According to DFT-r2SCAN, In₃AlP₂As₂ (space group Amm2, No. 38) has a cell length a of 4.161 Å, a b lattice parameter of 8.351 Å and a unit cell dimension c of 11.80 Å.